First-principles data

amorphous HfO2 with a surface OH density of 6.7 nm⁻², surface Hf atom (bonded to 7 O, and to O of the adsorbate; 3.7 Å below the adsorbate-free surface's top heavy atom) beside reacted HCOOH (split into CHO2 (on Hf) and H (on O)), adsorbate coverage of 0.84 per nm² | r2SCAN+rVV10 (remark: one small patch, and a learned potential made the glass; other products may be lower) | shortest bond length Hf-O 2.02 Å | longest bond length Hf-O 2.34 Å | bond length Hf-O (to the adsorbate) 2.37 Å